hydrogen interstitial defect in amorphous In-Ga-Zn oxide of metal composition In:Ga:Zn = 10:1:1 was studied in r2SCAN + transition-state theory (remark: a learned potential made the glass; the activation energy is too high, to judge by measurements), where its sample-to-sample σ of the diffusion activation energy E_a(D), charge +1, temperature range 100–400 °C equals 0.14 eV.
hydrogen interstitial defect in amorphous In-Ga-Zn oxide of metal composition In:Ga:Zn = 2:2:1 was studied in HSE06 (relaxed in HSE06) + transition-state theory with r2SCAN prefactors (remark: a learned potential made the glass; the activation energy is too high, to judge by measurements), where its sample-to-sample σ of the diffusion activation energy E_a(D), charge +1, temperature range 100–400 °C equals 0.14 eV.